Task: estimate the GGA-PBEsol result for PtPdSe2S2 (space group P21/c).
Answer: formation energy -0.29 eV/atom

Task: estimate the PET-OMat-S+D3(BJ) (machine-learned potential) result for monoclinic Hf3S5Se (space group Cm, no. 8).
Answer: formation energy -1.64 eV/atom

Q: What does GGA-PBE give for GaAlTeO6 (space group P-421m)?
A: The formation energy is -1.76 eV/atom.

Q: What does GGA-PBE give for Nb5MoN6 (space group P-6m2) (remark: doubtful: it includes the strain energy of another functional's geometry)?
A: The formation energy is -0.95 eV/atom.

Task: estimate the PBE+D3(BJ) result for rhombohedral YI3 (space group R-3, no. 148).
Answer: formation energy -1.76 eV/atom
In the lab, it shows a formation enthalpy of -147.7 kcal/mol (298 K).

Q: What does PW91 give for rutile MgF2 (space group P42/mnm, no. 136) (remark: doubtful: it includes the strain energy of another functional's geometry)?
A: The formation energy is -3.56 eV/atom.
When MgF2 (P42/mnm) is measured, the formation enthalpy is -1124.2 kJ/mol (sellaite, 298.15 K).

Q: What does r2SCAN meta-GGA give for Zn3Se2S (space group Imm2)?
A: The formation energy is -0.89 eV/atom.

Task: estimate the r2SCAN meta-GGA result for tetragonal Pd4S (space group P-421c, no. 114) (remark: doubtful: it includes the strain energy of another functional's geometry).
Answer: formation energy -0.23 eV/atom
As measured, it has a formation enthalpy of -67 kJ/mol (298 K).

Task: estimate the GGA-PBE result for trigonal HfSSe (space group P3m1, no. 156) (remark: doubtful: it includes the strain energy of another functional's geometry).
Answer: formation energy -1.51 eV/atom

Task: estimate the GGA-PBE result for tetragonal BaSr3F4Cl4 (space group I4mm, no. 107).
Answer: formation energy -3.26 eV/atom

Task: estimate the GGA-PBEsol result for MoSi2-type HfPd2 (remark: doubtful: it includes the strain energy of another functional's geometry).
Answer: formation energy -0.80 eV/atom

Q: What does GGA-PBEsol give for WMoC (space group P3m1)?
A: The formation energy is -0.09 eV/atom.

Task: estimate the GGA-PBEsol result for Zr2Mo3WN6 (space group Cm).
Answer: formation energy -0.92 eV/atom

Task: estimate the DFT-LDA result for vacancy-ordered double perovskite Rb2SnBr6 (space group Fm-3m, no. 225) (remark: doubtful: it includes the strain energy of another functional's geometry).
Answer: formation energy -1.49 eV/atom

Task: estimate the PBE+D3(BJ) result for triclinic In2AlGaS6 (space group P1, no. 1) (remark: doubtful: it includes the strain energy of another functional's geometry).
Answer: formation energy -0.77 eV/atom

Task: estimate the TPSS result for cubic Cu3S4 (space group Fd-3m, no. 227) (remark: doubtful: it includes the strain energy of another functional's geometry).
Answer: formation energy 0.05 eV/atom